Calculated properties

We ran r2SCAN on Li3In2 (R-3m) (+1% biaxial strain in the (0001) plane, other dimensions held) and found that its ⟨d_NN⟩ is 2.851 Å and its maximum first-shell bond length around lithium is 3.323 Å.
We ran BEEF-vdW on Ti2Te (Cmcm) and found that its average DOS within approximately ±0.2 eV of the Fermi level is 0.839 states/eV per atom.
When Bi2Sb2STe5 (R3m) (+1% uniaxial strain along [11-20]) is calculated with r2SCAN+D3(BJ), the orientationally averaged effective hole mass (harmonic average) is 0.302 m₀, the strain-induced change in total energy is 0.533 meV atom⁻¹ and the longitudinal stress in uniaxial tension (+) or compression (−) is 0.540 GPa.
We ran PET-OMat-S (machine-learned potential) on Zr3VMoC5 (Cm) (remark: without LO-TO splitting) and found that its ω_max(Γ) is 654 1/cm.
When ordered Hf0.75Zr0.25O2 (P-4m2) (-2% biaxial strain in the (110) plane) is calculated with PBEsol, the calculated direct band gap is 4.228 eV.
When Cd3Be2Se4Te (R3m) (+2% uniaxial strain along [0001]) is calculated with HSE06, the calculated bandgap is 0.69 eV.
When H-type La2Si2O7 (P-1) (-1.5% uniaxial strain along [010]) is calculated with r2SCAN, the static dielectric constant κ is 13.8.
We ran HSE03 on SbOCl (P4/nmm) and found that its calculated bandgap is 2.51 eV.
When C18H10Cl2O2Se2 (P-1) is calculated with r2SCANh, the calculated direct band gap is 1.826 eV.
We ran HSE06 on GaAl2BP4 (Imm2) and found that its average DOS within approximately ±0.2 eV of the Fermi level is 0.141 states/eV per atom.
When Ag3CuS2 (I4_1/a) (-1.6% biaxial strain in the (001) plane) is calculated with PBEsol, the orientationally averaged effective hole mass (harmonic average) is 0.518 m₀, the optical transition energy (median) is 3.228 eV, the strain-induced change in total energy is 0.809 meV atom⁻¹ and the direction-averaged in-plane stress σ_ip (positive for tension) is -0.355 GPa.
We ran PBEsol on Ti3CrC4 (R-3m) and found that its formation energy per atom is -0.68 eV per atom.